Simulation summary

We ran r2SCAN+rVV10 on AlGeI [Cmcm, No. 63] and found that its average electron effective mass is 0.32 m_e.
We ran r2SCAN+U on Cd₂MnPuO₆ [R-3, No. 148] and found that its average electron effective mass is 2.00 m_e.
When RbCoC₄O₄ [C2/c, No. 15] is calculated with r²SCAN, the average electron effective mass is 12.00 m_e.
We ran r²SCAN on Sr₂CuNpS₅ [Cmc2₁, No. 36] and found that its average electron effective mass is 7.20 m_e.
When Zn₂Ti₃O₈ [P6₃mc, No. 186] is calculated with r²SCAN, the average electron effective mass is 2.80 m_e.
We ran r2SCAN+rVV10 on Rb₅Nb₂S₄Br₉ [Immm, No. 71] and found that its average electron effective mass is 5.00 m_e.
We ran r2SCAN+rVV10 on Y₂HgI₆ [P-31m, No. 162] and found that its average electron effective mass is 1.10 m_e.
When C4H6O3 [P21/c] is calculated with r2SCAN+rVV10, the average electron effective mass is 2.80 m_e.
We ran r2SCAN+rVV10 on AuBrF2 [C2/m] and found that its average electron effective mass is 0.84 m_e.
When AgReF₆ [R-3, No. 148] is calculated with r²SCAN, the average electron effective mass is 11.00 m_e.
We ran r2SCAN+rVV10 on C₁₀H₁₆CdN₆NiO₂ [C2/c, No. 15] and found that its average electron effective mass is 13.00 m_e.
When FrNa2Cu3P2 [R-3m] is calculated with r²SCAN, the average electron effective mass is 0.22 m_e.
We ran r2SCAN+U on TlAcFe2O6 [Imm2] and found that its average electron effective mass is 0.39 m_e.
When SrNi₃(CO₃)₄ [R32, No. 155] is calculated with r2SCAN+U, the average electron effective mass is 8.20 m_e.
When Tl₅Br₂F₃ [C2/m, No. 12] is calculated with r2SCAN+rVV10, the average electron effective mass is 0.70 m_e.
When NaBa₄B₃N₆ [Im-3m, No. 229] is calculated with r²SCAN, the average electron effective mass is 0.55 m_e.
We ran r2SCAN+rVV10 on Ag2MgP2S6 [C2/c] and found that its average electron effective mass is 0.38 m_e.
When NaYbSiO₄ [Pnma, No. 62] is calculated with r²SCAN, the average electron effective mass is 46.00 m_e.
When Cu11Mg4O15 [Pm] is calculated with r²SCAN, the average electron effective mass is 13.00 m_e.
When (NH₄)₂ReI₆ [P4/mnc, No. 128] is calculated with r2SCAN+rVV10, the average electron effective mass is 1.10 m_e.
We ran r2SCAN+rVV10 on CsInBiH [P3m1] and found that its average electron effective mass is 0.04 m_e.
We ran r2SCAN+U on RaFe₂(PO₄)₂ [P-1, No. 2] and found that its average electron effective mass is 14.00 m_e.
When hexagonal calcium hydride is calculated with r²SCAN, the average electron effective mass is 0.54 m_e.
When Ag10Ge4O13 [P-1] is calculated with r²SCAN, the average electron effective mass is 0.42 m_e.